First-principles data

With optB86b-vdW, we obtain for C2H8N4O3 (space group P21/c) (at 1.5 GPa) a calculated energy gap of 5.21 eV.

With PBEsol, we obtain for SnGeSeTe (space group R3m) (-2% biaxial strain in the (10-10) plane) a calculated energy gap of 0.00 eV.